Simulation summary

r2SCAN gives O vacancy with added H near the amorphous ZrO$_2$/amorphous Al$_2$O$_3$ interface (0.9 Å from interface 1 on the amorphous Al$_2$O$_3$ side) (remark: one site in one model; includes a wider rearrangement of the stack; a lower structure may be missing; the passivant doesn't stay bonded at the defect; a nearby site is lower; a lower state of another sort isn't counted; its depth differs with its charge; not checked against measurements) a binding energy of H relative to a free H atom (positive if bound), Fermi level at the VBM of amorphous ZrO$_2$ of 4.24 eV and a binding energy of H relative to a free H atom (positive if bound), Fermi level at midgap of amorphous ZrO$_2$ of 2.25 eV.
HSE06 gives C on O's site with added H near the interface of amorphous SiO2 on amorphous InGaZnO4 (model 2) (6.6 Å into the amorphous InGaZnO4 from interface 1) (remark: one site in one model; includes a wider rearrangement of the stack; not checked against measurements) an E$_{bind}$ of H (isolated-atom reference, positive = stable against loss of the atom), same charge +2 with and without the atom of 2.29 eV and an E$_{bind}$ of H (isolated-atom reference, positive = stable against loss of the atom), same charge +1 with and without the atom of 2.95 eV.
HISS gives nitrogen on the oxygen site with added hydrogen near the interface of a-Al$_2$O$_3$ on a-InGaZnO$_4$ (2.7 Å from interface 1 on the amorphous Al$_2$O$_3$ side) (remark: one site in one model; includes a wider rearrangement of the stack; an unsure charge correction; its depth differs with its charge; the passivant doesn't stay bonded at the defect; not checked against measurements) an E$_{bind}$ of H (isolated-atom reference, positive = stable against loss of the atom), same charge +4 with and without the atom of 2.94 eV.
r2SCAN gives O vacancy with added H near the amorphous HfO$_2$/amorphous Al$_2$O$_3$ interface (1.9 Å from interface 1 on the amorphous HfO$_2$ side) (remark: one site in one model; the defect moves or rebonds away from this site; a lower structure may be missing; not checked against measurements) a binding energy of H relative to a free H atom (positive if bound), Fermi level at midgap of amorphous HfO$_2$ of 1.38 eV.
r2SCAN predicts that P on Si's site with added H near the interface of HfO2/SiO2 on Si(001) (7.2 Å into the Si from interface 1, the upper (001) face of Si against SiO2) (remark: one site in one model; not checked against measurements) has an E$_{bind}$ of H (isolated-atom reference, positive = stable against loss of the atom), same charge +1 with and without the atom of 0.86 eV.
r2SCAN gives V_O+H near the SiO$_2$/4H-SiC polar-face interfaces (in a-SiO$_2$ 0.7 Å from interface 2, the C-face 4H-SiC(000-1)/a-SiO$_2$ interface) (remark: one site in one model; not checked against measurements) an E$_{bind}$ of H (isolated-atom reference, positive = stable against loss of the atom), same charge +1 with and without the atom of 4.32 eV, an E$_{bind}$ of H (isolated-atom reference, positive = stable against loss of the atom), same charge 0 with and without the atom of 2.45 eV, an E$_{bind}$ of H (isolated-atom reference, positive = stable against loss of the atom), same charge -1 with and without the atom of 3.55 eV, a H binding energy E$_b$ (vs. free atom, positive = bound, E$_F$ at the 4H-SiC VBM) of 3.39 eV, a hydrogen binding energy referenced to the isolated atom (Fermi energy at the center of the 4H-SiC bandgap, positive if favorable) of 2.45 eV and a hydrogen binding energy referenced to the isolated atom in the n-type limit (Fermi energy at the CBM of 4H-SiC, positive if favorable) of 2.77 eV.
r2SCAN+rVV10 predicts that (V_O + H) near the interface of monolayer MoS$_2$ with an overlying amorphous SiO$_2$ film (1.8 Å from interface 1 on the amorphous SiO$_2$ side) (remark: one site in one model; includes a wider rearrangement of the stack; not checked against measurements) has an E$_{bind}$ of H (isolated-atom reference, positive = stable against loss of the atom), same charge +1 with and without the atom of 4.08 eV, an E$_{bind}$ of H (isolated-atom reference, positive = stable against loss of the atom), same charge 0 with and without the atom of 2.23 eV, a binding energy (positive if bound) relative to a free H atom, Fermi level at the VBM of monolayer MoS$_2$ of 3.09 eV and a passivation energy relative to a free H atom (positive for binding), E$_F$ at the conduction-band edge of monolayer MoS$_2$ of 2.23 eV.
r2SCAN gives tungsten on the gallium site with added hydrogen near the interface of a-HfO$_2$ on a-InGa$_3$Zn$_2$O$_8$ (1.5 Å from interface 1 on the amorphous InGa$_3$Zn$_2$O$_8$ side) (remark: one site in one model; includes a wider rearrangement of the stack; not checked against measurements) an E$_{bind}$ of H (isolated-atom reference, positive = stable against loss of the atom), same charge +3 with and without the atom of 1.65 eV.
HSE06 predicts that Si-site In complexed with H in the vicinity of the Si(001)–Si$_4$O$_5$N$_2$ interface (3.4 angstroms inside the silicon from interface 1) (remark: one site in one model; not checked against measurements) has an E$_{bind}$ of H (isolated-atom reference, positive = stable against loss of the atom), same charge 0 with and without the atom of 2.62 eV, a BE relative to gas-phase atomic H (E$_F$ − E$_V$ = 0 in Si, positive = favorable binding) of 2.62 eV, an E$_b$ vs. free H atom (E$_F$ at Si midgap, positive if bound) of 2.16 eV and an E$_{bind}$ (isolated H atom reference, E$_F$ = E$_{CBM}$(Si), > 0 if bound) of 1.60 eV.
HSE06 gives an interfacial N dangling bond backed by two Si and one Ga, with H added, in Si$_3$N$_4$ on the polar faces of Al$_{0.25}$Ga$_{0.75}$N (1.4 Å inside a-Si$_3$N$_4$, from interface 1, the metal face (0001) of Al$_{0.25}$Ga$_{0.75}$N against Si$_3$N$_4$) (remark: one site in one model; the carrier is trapped on other atoms nearby; a lower structure may be missing; not checked against measurements) an E$_{bind}$ of H (isolated-atom reference, positive = stable against loss of the atom), same charge 0 with and without the atom of 4.16 eV.
HSE06 gives Ge on Ga's site with added H near the interface of Si3N4 on the polar faces of GaN (3.2 Å into the GaN from interface 1, the Ga face, (0001), of GaN against Si3N4) (remark: one site in one model; the passivant doesn't stay bonded at the defect; not checked against measurements) a binding energy with respect to free atomic hydrogen (positive if favorable) for a Fermi level at the GaN valence band edge of 3.17 eV and an E$_b$ vs. free H atom (E$_F$ = E$_v$ + E$_g$/2 in GaN, > 0 if bound) of 1.57 eV.
HISS predicts that a C dangling bond (backed by three C) with added H near the interface of SiO2 on diamond(111) (0.9 Å into the diamond from interface 1) (remark: one site in one model; a lower structure may be missing; not checked against measurements) has an E$_{bind}$ of H (isolated-atom reference, positive = stable against loss of the atom), same charge 0 with and without the atom of 4.55 eV, a binding energy (positive if bound) relative to a free H atom (Fermi level at the VBM of diamond) of 4.47 eV, a binding energy (positive if bound) relative to a free H atom (Fermi level at mid-gap of diamond) of 4.55 eV and a binding energy (positive if bound) relative to a free H atom (Fermi level at the CBM of diamond) of 2.26 eV.
r2SCAN gives a V_N–H pair near the SiO$_2$/GaN(1-100) heterointerface (d$_{int}$ = 0.5 Å (in GaN, from interface #1)) (remark: one site in one model; the passivant doesn't stay bonded at the defect; not checked against measurements) an E$_{bind}$ of H (isolated-atom reference, positive = stable against loss of the atom), same charge -1 with and without the atom of 2.22 eV.
r2SCAN predicts that C on Ga's site with added H near the interface of Al2O3 on GaN(0001) (3.3 Å from the Al$_2$O$_3$/Ga-face GaN(0001) interface (interface 1), on the GaN side) (remark: one site in one model; includes a wider rearrangement of the stack; an unsure charge correction; the passivant doesn't stay bonded at the defect; not checked against measurements) has an E$_{bind}$ of H (isolated-atom reference, positive = stable against loss of the atom), same charge +4 with and without the atom of 3.00 eV, an E$_{bind}$ of H (isolated-atom reference, positive = stable against loss of the atom), same charge +3 with and without the atom of 2.05 eV and a binding energy with respect to free atomic hydrogen (positive if favorable) for a Fermi level at the GaN valence band edge of 3.00 eV.
HSE06 gives Si-site P complexed with H in the vicinity of the Si(001)–Si$_2$N$_2$O interface (3.5 angstroms inside the silicon from interface 1) (remark: one site in one model; includes a wider rearrangement of the stack; not checked against measurements) an E$_{bind}$ of H (isolated-atom reference, positive = stable against loss of the atom), same charge 0 with and without the atom of 3.34 eV.